Simulation summary

Formula & Symmetry & Case & Functional & Remark & Result & expt. \\
\hline
BaSrBiF & P4/nmm & - & r²SCAN & - & hole mass (harmonic mean over directions) 0.688 m_e & - \\
MgHgTe2 & I-42d, tetragonal & at 3 GPa & r²SCAN+SOC & - & calculated band gap 1.25 eV & - \\
BaSr2SnO & P4/mmm, tetragonal & - & LDA & - & volume 27.1 Å³ per atom & - \\
K2AgAuTe2 & P-6m2, hexagonal & - & HSE & - & bulk modulus 27 GPa & - \\
CdZn2S3 & P31m & - & LDA & doubtful: it includes the strain energy of another functional's geometry & formation energy -0.80 eV per atom & - \\
NbFeCoSi & F-43m, cubic & - & HSE & - & volume 12.4 Å³ per atom & - \\
ilmenite-type zinc metastannate & - & - & r²SCAN & without LO-TO splitting & highest zone-center phonon 633 cm⁻¹ & - \\
TaMoB2 & Amm2, orthorhombic & - & r²SCAN+SOC & - & density of states within about 0.2 eV of the Fermi level 0.360 states/eV per atom; mean Fermi velocity 5.754 10⁵ m/s & - \\
B2 NiMn & Pm-3m & - & r²SCAN+rVV10 & - & magnetic moment 2.39 μB per atom & - \\
cubic diamond (carbon) & - & -1.5% uniaxial strain along [110], other dimensions held & DD-RSH-CAM & - & calculated band gap 5.57 eV & unstrained C (diamond, Fd-3m): band gap 5.5 eV (298 K) \\
calcium hexafluorotitanate (CaTiF6) & Fm-3m, cubic & - & HSE06+BSE & - & binding energy of the lowest direct exciton 3.804 eV; energy of the lowest bright exciton 4.571 eV; refractive index at 589 nm with excitons 1.558 & - \\
H4SnNCl3 & R3, rhombohedral & - & r²SCAN+rVV10 & - & formation energy -0.84 eV per atom & - \\
RhCu2Ga & P4/mmm, tetragonal & - & GGA-PBEsol & - & calculated band gap 0.00 eV & - \\
ScTiRh4Ge4 & Cmmm & - & GGA-PBEsol & - & longitudinal speed of sound in a polycrystal 5.295 km/s; transverse speed of sound in a polycrystal 2.474 km/s; elastic Debye temperature 329.1 K & - \\
Ga3B4P7 & I-4m2, tetragonal & at 1.5 GPa & HSE & - & lowest optical phonon at the zone centre (negative if imaginary) 86.12 cm⁻¹ & - \\
SnInAsSe & P3m1, trigonal & - & rev-vdW-DF2 & - & formation energy -0.26 eV per atom & - \\